{"formula": "ZnSnF4", "sg": "P-1", "xc": "r2SCAN meta-GGA", "energy above hull [meV/atom]": 19, "cohesive energy [eV/atom]": 3.85, "density [g/cm³]": 5.28, "formation energy with spin-orbit coupling [eV/atom]": -2.473}